formula, system, functional, remark, average Si nearest-neighbor distance [Å], Si off-centering distance [Å], avg. NN bond length of the replaced host atom (undoped) [Å]
F-43m phase of GaP with Si-for-Ga substitution at 6.25% of the Ga positions (doping level 1.5×10²¹ cm⁻³), "periodic array of neutral dopants, at the undoped r2SCAN lattice, site symmetry -43m", r2SCAN meta-GGA, not checked against measurements, 2.283, 0.00, 2.361